Computed values

With r2SCAN+rVV10, we obtain for the etch step (*N)2SiF2 + MeOH(g) → (*N)SiF2(OCH3) + *NH (MeOH breaking the Si-N back bond; once the site has reacted with 1 HF; the site also has a dative bond to *NH2) on (0001)-oriented β-Si₃N₄ covered by NH₂ and NH species at respective areal densities of 6.0 and 6.0 per nm² (1.50 nm² cell) a highest occupied level of the slab (before the step, relative to vacuum) of -4.59 eV, a lowest unoccupied level of the slab (before the step, relative to vacuum) of -0.72 eV and a change in the cell's outward dipole (at the transition state, from the surface before the step) of 0.28 e Å.

With r2SCAN+rVV10, we obtain for an inhibitor layer of aniline (bound by aniline + Cl* → C6H6N* + HCl) on Si(100)-(2×1):Cl with one Cl per dimer atom (1.18 nm² cell, 0.8 molecules per nm²) (remark: this layer may not form) a highest occupied level of the slab (relative to vacuum) of -5.53 eV and a lowest unoccupied level of the slab (relative to vacuum) of -4.42 eV.

Calculations on the etch step (*O)3Hf(OH) + HF(g) + H2O(g) → (*O)3HfF + H2O(g) + H2O(g) (HF replacing OH, with H2O as the proton's relay; Hf in place of the reacting Si atom) on single-silanol-terminated (101) surface of α-cristobalite SiO₂ with a hydroxyl density of 4.9 nm⁻² (1.63 nm² cell) with r2SCAN+rVV10 yield a highest occupied level of the slab (before the step, relative to vacuum) of -8.21 eV, a lowest unoccupied level of the slab (before the step, relative to vacuum) of -1.62 eV, a highest occupied level of the slab (after the step, with any gaseous product gone, relative to vacuum) of -8.24 eV and a lowest unoccupied level of the slab (after the step, with any gaseous product gone, relative to vacuum) of -1.60 eV.

With r2SCAN+rVV10, we obtain for Si₀.₅Ge₀.₅(100)-(2×1), initially with one H on each dimer atom, in which 1.6 H per nm² have been swapped for Cl (1.23 nm² cell) (remark: one random arrangement of the alloy; this method missed its lab check on level shifts) a highest occupied level of the slab (relative to vacuum) of -5.40 eV and a lowest unoccupied level of the slab (relative to vacuum) of -3.96 eV.

With r2SCAN+rVV10, we obtain for a neutral Pb atom on Si's site in biaxially strained H-passivated Si(001)-2×1 (ε = −3.0%) (2.22 nm² cell) (remark: its k-points omit Γ, so the gap may be too wide) a highest occupied level of the slab (with Pb in the sixth atomic layer, relative to vacuum) of -4.84 eV, a lowest unoccupied level of the slab (with Pb in the sixth atomic layer, relative to vacuum) of -3.75 eV, a highest occupied level of the slab (with Pb in the ninth atomic layer, relative to vacuum) of -4.83 eV and a lowest unoccupied level of the slab (with Pb in the ninth atomic layer, relative to vacuum) of -3.75 eV.